DFT results

An Ag atom occupying a Si lattice site in α-quartz silicon dioxide (charge +1, spin 1, about C1 symmetry, nucleus: Si with 4 O at 1.59 to 1.70 Å, 1.7 Å from the atom with the most spin, mean of 2 alike) was studied in DD-PBE0 on HSE06 geometries (remark: a lower, rearranged state exists; may be spin-contaminated; the isotropic part lacks core polarization), where its isotropic hyperfine constant a(²⁹Si) equals 17.9 MHz and its anisotropic ²⁹Si hyperfine constant b (A∥ = a + 2b) equals -0.48 MHz.